Simulation summary

Q: What does HSE06 on r2SCAN geometries give for an O atom (bonded to 1 In and 3 Zn; 3.69 Å from the defect) at interstitial H (charge -1; as H on metal; nearest metals Zn at 1.7 Å, Zn at 1.8 Å, Zn at 2.5 Å, Zn at 2.6 Å and Zn at 3.0 Å) in In-Zn-O in the amorphous phase (In:Zn at. ratio 1:3) (remark: such values missed their lab check; a learned potential made the glass; usually not the lowest form at this charge; includes a lasting rearrangement of the glass; the sign means little, as η is near 1)?
A: The nuclear quadrupole coupling constant C_Q of ¹⁷O is -1.38 MHz.

Q: What does HSE06 on r2SCAN geometries give for an In atom (bonded to 5 O; 3.79 Å from the defect) at interstitial H (charge -1; as H on metal; nearest metals Ga at 1.6 Å, In at 2.6 Å, Zn at 2.7 Å, In at 3.4 Å and Ga at 3.6 Å) in amorphous InGaZnO4 of low density (4.75 g/cm³) (remark: such values missed their lab check, which had only other elements; a learned potential made the glass; usually not the lowest form at this charge)?
A: The QCC C_Q for In-115 is 338 MHz.

Task: estimate the HSE06 on r2SCAN+rVV10 geometries result for V_O at the 180° (100) DW in polar o-phase HfO2 (Pca2_1) (DW type: tetragonal pattern conserved with no polar-layer offset, charge: +2, defect position in nonpolar parent cell: (0.25, 0.25, 0.25), site: 4-fold O, DW area per defect: 51 Å², DW motion: O stays in its cation tetrahedron) (remark: not checked against measurements; depends on the cell's width).
Answer: total barrier to moving the same area of domain wall with no defect present 0.337 eV

Task: estimate the DD-RSH-CAM result for the Cu_Ti defect in O6Pb2TiZr [R3m, #160] (remark: a further charge may be stable; this method missed its lab check).
Answer: highest thermodynamically stable charge state 1 e and lower limit of the stable charge states -3 e

Task: estimate the r2SCAN result for Al-substituting Mo at the [001] symmetric tilt Σ5 (310) grain boundary in CsCl-type NiAl (0.78 nm² per solute atom) (remark: not checked against measurements; the host has moments that may be an artifact).
Answer: Rice-Wang change in work of separation per solute atom, solute left in its as-cleaved position (negative if embrittling) 0.24 eV, segregation-induced change in ideal work of fracture per unit area, solute staying at its as-cleaved site 0.05 J/m² and energy to transfer the solute from a substitutional site in bulk NiAl to the free-surface site where cleavage leaves it -0.21 eV

Q: What does ωB97M-V without VV10//ωB97X-D3(BJ) give for gaseous ZrClBr (name: bromochlorozirconium) (remark: not checked against measurements)?
A: The electronic contribution to the mean static polarizability is 14.8 Å^3.

Q: What does r2SCAN on r2SCAN+rVV10 geometries give for a Si atom (in C6H16NSi; bonded to 2 H and N, and to O of the surface) of reacted SiH3(NiPr2) (split into C6H16NSi (on Al and O) and H (on Al)) on clean α-Al2O3(0001) surface (adsorbed at an areal density of 0.73/nm²) (remark: other products may be lower)?
A: The ground-state Bader charge of Si is 2.83 e, the Q_Bader of Si (final state, incl. core-hole charge) is 2.31 e and the ΔN_Bader of the adsorbate (core-hole state minus ground state, overestimates charge transfer) is 0.33.

Task: estimate the B2GP-PLYP-D3(BJ)//ωB97X-D3(BJ) result for the formation of the Ti(NH2)3⁺/NH2⁻ ion pair in electron collisions with free Ti(NH2)4 molecules (remark: not checked against measurements).
Answer: thermochemical threshold at 0 K 9.34 eV

Q: What does ωB97M-V/SMD//B3LYP-D4 give for the first transition state in the aqueous oxidation of the Si-Ge bond of SiH2(OH)-Ge(GeH3)3 (a cluster model of SiGe) by peracetic acid (3 further explicit waters, etchant at 1 mol/L, multistep oxidation; at this point: Si-O forms and H transfer)?
A: The Wiberg bond index of the Si–Ge bond to the leaving group is 0.90, the central Si atomic charge (IAO) is 0.92 e, the IAO partial charge of the leaving germanium atom is -0.19 e and the Wiberg index for the partially formed Si-O bond is 0.30.

Task: estimate the ωB97M-V//ωB97X-D3(BJ) result for gaseous ZnMe(NHtBu) (name: (tert-butylamido)(methyl)zinc) (remark: not checked against measurements).
Answer: vertical IE 7.86 eV and AIE 7.65 eV

Q: What does r2SCAN give for antipolar orthorhombic (Pbca) HfO2 with Ti on 6.25% of the cation sites (clamped to the polar phase's (001) plane at -2% biaxial strain, in its own lowest orientation, one quasi-random Hf30Ti2O64 cell) (remark: not checked against measurements)?
A: The energy relative to the polar o-phase (Pca2_1) film is -37.4 meV per formula unit.

Task: estimate the RPBE//rev-vdW-DF2 result for Rh(Me-amd)(CO)2 adsorbed on Al/Rh-terminated RhAl(110) (Me-amd: N,N'-dimethylacetamidinate) (remark: the same calculation in rev-vdW-DF2 missed its lab check on binding energies).
Answer: harmonic Gibbs free energy of adsorption at 10 Pa and 200 °C 0.59 eV, harmonic Gibbs free energy of adsorption at 10 Pa and 300 °C 0.92 eV and harmonic Gibbs free energy of adsorption at 10 Pa and 400 °C 1.24 eV

Task: estimate the r2SCAN result for interstitial Zn in Si-rich a-SiN:H (13 at.% H) (in the +2 charge state, mean over the most stable site of each cell) (remark: the glass is a bond-switching model).
Answer: M_tot 0 Bohr magnetons

Task: estimate the ωB97M-V/SMD//B3LYP-D4 with no outer waters result for [Fe(OH)2(H2O)4]⁺ in aqueous solution (distorted octahedral, sextet).
Answer: Fe–hydroxido Wiberg BO 0.60, smallest Wiberg bond order among the Fe–OH2 bonds 0.14 and Fe–H₂O Wiberg bond order (highest value) 0.18

Task: estimate the RPBE at r2SCAN's lattice result for the Ga_Hf–H_i pair in HfO4Zr [Pc, #7] (polar orthorhombic phase, Hf and Zr in alternate (001) planes, charge -2, C1 symmetry, local vibrational mode: the 2nd highest of 3) (remark: the structure may be metastable in r2SCAN).
Answer: ω_harm 1345 cm^-1

Q: What does PBE0-D3(BJ)//ωB97X-D3(BJ) give for electron-impact ion-pair formation from gas-phase CoF(CO) giving Co(CO)⁺ and F⁻ (remark: not checked against measurements)?
A: The thermochemical threshold at 0 K is 9.06 eV.

Q: What does r2SCAN give for the N_Ga defect in wurtzite GaN [P63mc, #186] (charge +2, Cs symmetry, local vibrational mode: the 7th highest of 7, mostly of atoms other than the defect's N, in a phonon gap) (remark: its lab check passed, but had no case like this)?
A: The ω_harm is 417 cm^-1 and the harmonic vibrational frequency with the defect's ¹⁴N replaced by ¹⁵N is 416 cm^-1.

Q: What does rev-vdW-DF2 give for S-substituted Rh(100) (one host atom replaced in the top layer) (S moves off-site on relaxation) (remark: this method missed its lab check on pure metals)?
A: The E_sub (S from H2S(g) − H2(g), Rh to Rh(s)) is -1.91 eV and the solute segregation energy (zero at the corresponding site 3.7 Å deep, negative where this site is more stable) is -3.00 eV.

Task: estimate the r2SCAN result for a suspended 1.58 nm diameter [2-1-10]-oriented nanowire of MoP [P-6m2, #187] (44-atom Mo22P22 repeat unit) (remark: magnetic here, unlike the bulk, perhaps spuriously; functionals differ widely on its moments).
Answer: largest local magnetic moment on any atom 0.82 Bohr magnetons, minimum local magnetic moment (negative if antiparallel to the largest) -0.59 Bohr magnetons and Σμ_i over all atoms in the 44-atom cell 0.93 Bohr magnetons

Task: estimate the transition-state theory on rev-vdW-DF2//r2SCAN+rVV10 result for the reaction B2H6 → B2H5* + H* (in which further bonds part too, opening one of the surface's Si-O bonds) on dehydrated a-SiO2 (1.4 free OH nm⁻², strained and exposed Si) (A = 1.45 nm², P = 10 Pa) (remark: this method missed its lab check on sticking probabilities; one patch of a glass that a learned potential made; other bonds change too; the slab has a lower form).
Answer: log10(k_−1/s⁻¹) for the reverse step at 250 °C -2.4

Task: estimate the r2SCAN result for monoclinic (P21/c) ZrO2 with Al on 3.12% and Ga on 3.12% of cation sites and compensating vacancies on 1.56% of O sites (zero stress, one Zr30AlGaO63 special quasirandom structure (SQS)) (remark: not checked against measurements).
Answer: relative energy with respect to the ferroelectric Pca2_1 phase -46.8 meV per formula unit

Q: What does r2SCAN give for A15 IrV3 [Pm-3n, #223]?
A: The a is 4.756 angstrom.
In experiments on it, a = 4.79 Å (A15).

Q: What does r2SCAN on r2SCAN+rVV10 geometries give for a surface Si atom (bonded to 3 Co and 2 Si, and to O of the adsorbate; level with the adsorbate-free surface's top heavy atom) beside reacted HCOOH (split into OH (on Si) and CHO (on Co and Si)) on bare CoSi2(111), ending in a Si-Co-Si trilayer (coverage 0.91 per nm²) (remark: other products may be lower)?
A: The ground-state Bader charge of Si is 1.29 e and the Q_Bader of Si (final state, incl. core-hole charge) is 0.47 e.

Task: estimate the ωB97M-V//ωB97X-D3(BJ) result for electron-impact ion-pair formation from gas-phase PtF6 giving PtF5⁺ and F⁻ (remark: not checked against measurements).
Answer: thermochemical threshold at 0 K 11.83 eV

Task: estimate the RPBE//rev-vdW-DF2 result for cyclo[C(CHCH3)CHCHCHCH](ads) on Ir(111) (remark: the same calculation in rev-vdW-DF2 missed its lab check).
Answer: surface binding energy of the adsorbate, Eb (negative if bound) -1.67 eV and formation energy referenced to gas-phase CH4 and H2 7.36 eV

Q: What does r2SCAN with semicore states give for an O atom (bonded to 2 In, 1 Ga and 1 Zn at 2.03 to 2.24 Å) in amorphous oxide with a metal composition of In:Ga:Zn = 3:2:1 (melt-quench model no. 2, without defects) (remark: such values missed their lab check; a learned potential made the glass)?
A: The nuclear quadrupole coupling constant C_Q of ¹⁷O is 3.01 MHz.

Q: What does r2SCAN molecular dynamics give for the recoil ejection of Si(CH3) from the surface of Si(111), with one CH3 on each top Si atom (Si(CH3) group with 3 Si–Si bonds to the solid and its Si at 2.30 Å below the outermost atom, launched as a whole with 8.971 eV along the outward normal, 1.15 nm² surface cell, T = 0 K, single trajectory)?
A: The potential energy gain after 8.43 fs is 0.96 eV, the potential energy gain after 17.26 fs is 2.86 eV, the potential energy gain after 29.26 fs is 5.09 eV, the potential energy gain after 44.26 fs is 6.81 eV, the potential energy gain after 65.26 fs is 6.98 eV and the potential energy gain after 90.76 fs is 7.72 eV.

Task: estimate the transition-state theory on ωB97M-V//PBE0-D3(BJ) result for the gas-phase reaction BH2Ph → BH + C6H6 (remark: not checked against measurements).
Answer: log10 k∞ (s⁻¹) at 200 °C -32.0, log10 k∞ (s⁻¹) at 300 °C -23.9 and log10 k∞ (s⁻¹) at 400 °C -18.2

Q: What does RPBE ΔSCF on r2SCAN+rVV10 geometries give for a C atom (in C4H4; bonded to H and 2 C, and to W of the surface) of reacted thiophene (split into C4H4 (on W) and S (on W)) on bare W(110) (coverage 0.88 per nm²) (remark: not checked against measurements; other products may be lower)?
A: The core-level C 1s binding-energy shift (relative to C bonded to H and 2 C in gaseous thiophene, after adding the adsorbate-free surface's work function) is -1.61 eV.

Task: estimate the r2SCAN+rVV10 result for wurtzite Al0.75Sc0.25N with Y on 8.33% of the cation sites (stress-free, one quasi-random Al32Sc12Y4N48 cell).
Answer: mean qB(Al) 2.49 e, mean qB(Y) 1.96 e, mean qB(Sc) 1.88 e and mean qB(N) -2.29 e

Q: What does detailed balance with unit sticking on RPBE//rev-vdW-DF2 give for ScCp2Cl adsorbed on Sc/Si-terminated ScSi(010) (axes c < a < b) (remark: the same calculation in rev-vdW-DF2 missed its lab check on binding energies)?
A: The log₁₀ of the desorption rate coefficient in s⁻¹ at 200 °C is 11.8, the log₁₀ of the desorption rate coefficient in s⁻¹ at 300 °C is 12.9 and the log₁₀ of the desorption rate coefficient in s⁻¹ at 400 °C is 13.6.

Task: estimate the optB88-vdW//rev-vdW-DF2 result for the surface reaction RuO(C6H6)_ads → Ru(C6H6)_ads + O_ads on single-crystal Ru(10-11) (remark: this method puts whole depositions too far uphill).
Answer: reaction energy with each species adsorbed separately -0.16 eV